| formula | case | method | remark | result |
|---|---|---|---|---|
| bare Ru(10-10) | ordered monolayer of the thiol C4H10S (R-SH → RS* + ½ H2, R = butyl), 3.49 molecules per nm², 2 per cell | rev-vdW-DF2 | - | number of gauche defects in the chains 0 per cell; mean count of surface attachment bonds 3 per molecule; avg. bond length, adsorbate S to substrate Ru 2.42 Å |
| fluorinated bixbyite Y2O3(111) with 3.1 F/nm² | ligand transfer F* + Al(CH3)3 → CH3* + AlF(CH3)2, which hands CH3 to a top Y atom (originally bonded to 3 O and 3 F), 1.94 nm² slab cell | ωB97M-V//r2SCAN+rVV10 | r2SCAN+rVV10 missed its lab check on barriers; a higher saddle may lie on the way; a lower path may exist; the barrier may be largely the molecule's release from another site; the saddle may be that of another motion | energy of the TS referenced to the separated reactants 0.38 eV; energy barrier of the back reaction from the adsorbed products 2.44 eV |